Simulation summary

Task: estimate the PET-OMAD-S (machine-learned potential) result for Sc₃LaN₄ in Pm3̄m (Imma order with 50% unlike pairs).
Answer: cell volume per atom 13.2 Å3/atom

Task: estimate the DFT (PBEsol) result for Mg₂STe in P3m1.
Answer: cell volume per atom 27.5 Å3/atom

Q: What does PET-OMat-S (machine-learned potential) give for Ta2VC3 in I4/mmm (-0.75% biaxial strain in the (001) plane)?
A: The cell volume per atom is 10.5 Å3/atom.

Q: What does DFT-LDA give for GeSiC₂ in P4̄m2?
A: The cell volume per atom is 11.0 Å3/atom.